Calculations on Sc₁₁Mg₉Pd₄ (space group Cmmm) with DFT-r2SCAN yield a ΔEf of -0.36 eV per atom.

Calculations on BaZnGeSe4 (space group Ama2) with r2SCAN+rVV10 yield a ΔEf of -1.11 eV per atom.

Calculations on LiEu3(SO4)4 (space group Pm) with DFT-r2SCAN yield a ΔEf of -2.26 eV per atom.

Calculations on RbLiB₂Cl₈ (space group R3̄) with DFT-r2SCAN yield a ΔEf of -1.48 eV per atom.